bcc Mo(100) under a thin melt-quenched Ru layer, layer areal density 30 atoms/nm², average of 2 samples, 159 Å² in-plane cell by r2SCAN + Boltzmann transport (remark: this method missed its lab check; a learned potential made the layer; the bare face reconstructs in this cell; so thin a layer can crystallize, which makes the result depend on the cell) → non-specularity 1 − p of electron scattering (0 if specular) 0.863, slope of film resistivity versus inverse thickness per surface, thick-film limit 11.04 μΩ cm nm
Al-terminated D022 Al3Nb(101) with a flat, clean surface, cut with its top layer 0.88 Å above the next (Al) layer, termination variant 1, primitive surface cell by r2SCAN + Boltzmann transport (remark: this method missed its lab check on pure metals) → non-specularity 1 − p of electron scattering (0 if specular) 0.481, (ρ_film − ρ_0)·t/2 for a thick film with two identical surfaces, averaged over current directions 72.85 μΩ cm nm, Δρ·d per surface, thick-film limit, I ∥ [010] 30.19 μΩ cm nm, Δρ·d per surface, thick-film limit, I ∥ [10-1] 115.51 μΩ cm nm, non-specularity 1 − p of electron scattering, unrelaxed geometry (0 if specular) 0.489, thickness-normalized surface resistivity contribution, Δρ·t per surface, thick film, hypothetical perfectly diffuse surface 151.43 μΩ cm nm